Calculated properties

Calculations on Li3LaSb2 in #164 with r2SCAN with independent particles and G0W0's gap, at 1064 nm yield a birefringence Δn at 1064 nm for a photon energy below the direct gap of 0.242 and a real part of the refractive index at 1064 nm (provided the direct gap exceeds the photon energy) of 4.07. With r2SCAN+rVV10 with independent particles and G0W0's gap, at 1064 nm, we obtain for LiBaSb in #194 a birefringence Δn at 1064 nm for a photon energy below the direct gap of 0.175 and a real part of the refractive index at 1064 nm (provided the direct gap exceeds the photon energy) of 2.92.